Simulation summary

When Br2Cl2HgTl2 [C2/m] is calculated with r2SCAN+rVV10, the mean atomic volume is 31 Å3/atom. We ran r2SCAN+rVV10 on Cs2Ge2Se5 [C2/c] and found that its mean atomic volume is 35 Å3/atom.